First-principles data

When intermetallic La8Ag2Zn in C2/m, monoclinic is calculated with r2SCAN, the Im ε_inter at ħω = 3 eV is 7.9 and the Im ε_inter at ħω = 5 eV is 3.7.
We ran r2SCAN on lanthanum gold zinc germanide (La2Au4Zn3Ge) in P-4m2, tetragonal and found that its Im ε_inter at ħω = 3 eV is 7.1 and its Im ε_inter at ħω = 5 eV is 7.5.
When intermetallic CaIrGaAl in Cmc21, orthorhombic is calculated with r2SCAN, the Im ε_inter at ħω = 0.5 eV is 47, the Im ε_inter at ħω = 0.75 eV is 31, the Im ε_inter at ħω = 1 eV is 25, the Im ε_inter at ħω = 1.25 eV is 21, the Im ε_inter at ħω = 1.5 eV is 20 and the Im ε_inter at ħω = 2 eV is 10.
We ran r2SCAN on intermetallic La2Ir2In3 in C2/m, monoclinic and found that its Im ε_inter at ħω = 3 eV is 16 and its Im ε_inter at ħω = 5 eV is 8.8.
We ran r2SCAN+rVV10 on strontium aluminum bromide (Sr2Al2Br) in R-3m, rhombohedral and found that its Im ε_inter at ħω = 3 eV is 9.3 and its Im ε_inter at ħω = 5 eV is 3.6.
When strontium zinc germanide (Sr2Zn3Ge) in Pmm2, orthorhombic is calculated with r2SCAN, the Im ε_inter at ħω = 0.5 eV is 28, the Im ε_inter at ħω = 0.75 eV is 20, the Im ε_inter at ħω = 1 eV is 17, the Im ε_inter at ħω = 1.25 eV is 28, the Im ε_inter at ħω = 1.5 eV is 18 and the Im ε_inter at ħω = 2 eV is 9.1.
We ran r2SCAN+rVV10 on intermetallic In3SnBi2 in C2/c, monoclinic and found that its Im ε_inter at ħω = 3 eV is 13 and its Im ε_inter at ħω = 5 eV is 2.4.
When BaCaAu2 in Amm2 is calculated with r2SCAN, the Im ε_inter at ħω = 3 eV is 7.8 and the Im ε_inter at ħω = 5 eV is 6.1.